First-principles data

The (10-11) surface of RaCa2As2 [P-3m1] (11.2 Å thick film) was studied in DFT (PBEsol), where its ionization energy equals 3.22 eV.

A neutral vacant rubidium site (16-fold site) in Rb2NiAs2 [Cmcm] (vs. pure elements, 30 atoms/cell) was studied in optB88-vdW (remark: doubtful: it includes the strain energy of another functional's geometry), where its formation energy equals 1.23 eV.

Within hybrid DFT (HSE06), Rh substituting for Nb in L12 NbRu3 [Pm-3m] (1 in 8) is found to have a D(E) averaged from about 0.4 eV below to about 0.4 eV above EF of 0.821 states/eV per atom.

A neutral tellurium antisite on the molybdenum site (site 1 of 4) in Mo4S4Se3Te [Cm] (vs. pure elements, 24 atoms/cell) was studied in MACE-MPA-0+D3(BJ) (machine-learned potential), where its formation energy equals 4.53 eV.

InSnBi [P3m1] was studied in TM, where its computed bandgap energy equals 0.00 eV.

Within DFT (PBEsol), SrCa2N2 [P-3m1] is found to have an average electron effective mass of 0.26 m_e.

Iodine incorporated on the selenium sublattice (site 2 of 3) in alpha-diarsenic triselenide (substituted fraction x = 1/24) was studied in rVV10 (remark: doubtful: the moment doesn't fit the electron count, so bands are partly filled on this k-mesh), where its total spin moment ms of the cell equals 0.779 μ_B and its largest on-site spin moment equals 0.210 μ_B.

Au substituting for Pd (site 1 of 3) in La2Pd4As3P [P-4m2] (1 in 16) was studied in r2SCAN+SOC, where its ΔE_sub equals 0.75 eV.

Within hybrid DFT (HSE06), a neutral vacant titanium site in TiV2MoN4 [P3m1] (vs. pure elements, 32 atoms/cell) (remark: doubtful: it includes the strain energy of another functional's geometry) is found to have a formation energy of 2.92 eV.

Within hybrid DFT (HSE06), the (0 0 1) surface of Au2Cu [I4/mmm] (16.5 Å thick film) (remark: doubtful: it includes the strain energy of another functional's geometry) is found to have a surface energy per unit area of 0.75 J/m².

Within DFT (LDA), the (11-20) surface of Cs4HgP2 [R-3m] (15.3 Å thick film) is found to have a CBM depth below vacuum of 1.46 eV.

Arsenic incorporated on the germanium sublattice (6-fold site) in titanite-type CaGe2O5 [C2/c] (As doping level: 12.5%) was studied in DFT (r2SCAN), where its cell parameter a equals 6.565 Å, its cell length b equals 8.847 Å, its lattice parameter c equals 6.929 Å, its mean distance between the dopant and its 6 nearest neighbours equals 1.962 Å and its volumetric strain based on volume per atom equals 1.283 %.

A sheet of ScGeTe4 [Cmc21] (1 layer) was studied in r2SCAN+rVV10, where its E_f equals -0.48 eV per atom.

Within BEEF-vdW, Ru2PtAg [R3m] is found to have a computed bandgap energy of 0.00 eV.

Within r2SCAN+SOC, the (1 1 0) surface of Rb2Cu2HfTe4 [C2/m] (11.9 Å thick film) is found to have an ionization energy of 4.21 eV.

Mn2Fe4CoNiPd4 [Pmm2] was studied in PET-OMat-S (machine-learned potential), where its E_f equals -0.02 eV per atom.